DFT results

Compound, Method, Remark, Result
monoclinic tungsten trioxide-structured WO3(001)–Ni(001) interface, r2SCAN+rVV10, this method failed a lab check: a work of adhesion's change between two substrates, W_sep 1.16 J/m2; metal–substrate work of adhesion Wa (not exceeding 2σ_metal) 1.16 J/m2; wetting angle 127 deg
tetragonal Ba2ZnN2(110)/tetragonal AgInS2(101), r2SCAN+rVV10, -, W_sep 1.38 J/m2; minimum distance across the interface d_min 2.14 angstrom; interface dipole barrier -2.74 eV
delafossite-structured PdCoO2(01−12)–Ru(0001) interface, r2SCAN+rVV10, -, W_sep 2.72 J/m2; metal–substrate work of adhesion Wa (not exceeding 2σ_metal) 2.72 J/m2; wetting angle 99 deg; interfacial distance 1.90 angstrom
B-terminated aluminium diboride-structured VB2(0001)–Cu3Au(111) interface, r2SCAN+rVV10, -, W_sep 3.02 J/m2; metal–substrate work of adhesion Wa (not exceeding 2σ_metal) 3.02 J/m2; wetting angle 31 deg; interfacial distance 1.92 angstrom